DFT results

Q: What does r²SCAN+rVV10 give for MnTaTe₂ [#64]?
A: The largest spin moment within a sphere is 3.29 μB and the best other order less best altermagnet is -258 meV per magnetic atom.

Task: estimate the r²SCAN+U result for Ac₃Cu₂CmO₈ [#99].
Answer: largest spin moment within a sphere 6.33 μB

Q: What does r²SCAN+U+rVV10 give for HgFe₂Br₈ [#12]?
A: The largest spin moment within a sphere is 3.85 μB.

Task: estimate the r²SCAN+U result for Sr₆Co₄O₁₃ [#12].
Answer: largest spin moment within a sphere 2.82 μB

Task: estimate the r2SCAN result for UIr₃B₂ [#191].
Answer: largest spin moment within a sphere 2.08 μB

Task: estimate the r2SCAN result for Y₅Co₂Rh [#140].
Answer: largest spin moment within a sphere 1.21 μB and best other order less best altermagnet -42 meV per magnetic atom

Task: estimate the r2SCAN result for LaMn₂SiC [#63].
Answer: largest spin moment within a sphere 2.59 μB and best other order less best altermagnet -103 meV per magnetic atom

Q: What does r²SCAN+U give for BaCu(CO₃)₂ [#2]?
A: The largest spin moment within a sphere is 0.72 μB.